1. Pt5Cd (space group C2/m): HSE06 E_form -0.19 eV/atom
2. Pb4CGe3 (space group No. 38): MS1 (remark: doubtful: it includes the strain energy of another functional's geometry) E_form 0.47 eV/atom
3. Cu2ZnI2Cl2 (space group No. 35): r2SCAN E_form -0.71 eV/atom
4. Ag5In (space group No. 189): SG4 E_form -0.06 eV/atom
5. Cd7Se6Te (space group No. 160): LDA (remark: doubtful: it includes the strain energy of another functional's geometry) E_form -0.49 eV/atom
6. Ti2TaB6 (space group P6/mmm): MS2 E_form -0.94 eV/atom
7. Pb3SnSeTe3 (space group No. 123): PBEsol E_form -0.38 eV/atom
8. Hf2InN2 (space group No. 10): PET-OMat-S (machine-learned potential) (remark: doubtful: it includes the strain energy of another functional's geometry) E_form -1.12 eV/atom
9. MnFeAl (space group No. 129): HSE06 (remark: doubtful) E_form -0.09 eV/atom
10. SrWS4 (space group I41/a): MACE-MPA-0 (machine-learned potential) E_form -0.98 eV/atom
11. HfNbTiN3 (space group No. 149): HSE06 E_form -1.29 eV/atom
12. Cu2Hg2Sc2TeS5 (space group P1): vdW-DF-cx (remark: doubtful: it includes the strain energy of another functional's geometry) E_form -0.86 eV/atom
13. TiIrCoAl (space group No. 216): RPA@PBEsol (remark: doubtful: it includes the strain energy of another functional's geometry) E_form -0.81 eV/atom
14. TaVSn2 (space group No. 107): LDA E_form 0.03 eV/atom
15. BaWS4 (space group No. 141): HSE06 E_form -1.15 eV/atom
16. ordered Ba1.5Ca0.5IrAgN (space group No. 69): MACE-MPA-0 (machine-learned potential) E_form -0.40 eV/atom
17. ordered Mg0.4Cd0.4Zn0.2Te (space group No. 44): PBEsol E_form -0.55 eV/atom
18. KSbSe2 (space group No. 15): PBEsol E_form -0.67 eV/atom
19. Ba2SrLu4O9 (space group No. 146): rVV10 (remark: doubtful: it includes the strain energy of another functional's geometry) E_form -3.43 eV/atom
20. Ta2NbIr (space group No. 123): LDA+SOC (remark: doubtful: it includes the strain energy of another functional's geometry) E_form -0.36 eV/atom
21. trimanganese silicide (space group No. 223): HSE06 (remark: doubtful) E_form 0.07 eV/atom; vs experimental value: Mn3Si (cubic, Fm-3m): formation enthalpy -110.5 kJ/mol (298 K)
22. Li5Ga4 (space group P-3m1): HSE06 (remark: doubtful: it includes the strain energy of another functional's geometry) E_form -0.36 eV/atom
23. Cd5MgSe3Te3 (space group No. 156): PET-MAD-S 1.6+D3(BJ) (machine-learned potential) E_form -0.72 eV/atom
24. KNaTiWN4 (space group I-4): PBEsol E_form -0.83 eV/atom
25. LaYCu2 (space group P4/mmm): r2SCAN E_form -0.17 eV/atom
26. MgGaAlS3Te (space group No. 1): LAK E_form -1.11 eV/atom
27. ordered Mg0.5Hg0.5S (space group No. 160): r2SCAN+rVV10 E_form -0.95 eV/atom
28. lithium niobate-type zinc metagermanate: RPA@r2SCAN E_form -1.77 eV/atom
29. KScSSe (space group No. 156): RPA@r2SCAN (remark: doubtful: it includes the strain energy of another functional's geometry) E_form -1.84 eV/atom
30. Cs2KAc3Te6 (space group No. 12): optB88-vdW E_form -1.57 eV/atom
31. ordered Ga0.4Al0.6N (space group No. 160): TPSS (remark: doubtful: it includes the strain energy of another functional's geometry) E_form -1.08 eV/atom
32. Ca2AlGeP (space group P21/m): PET-OMAD-S (machine-learned potential) E_form -0.78 eV/atom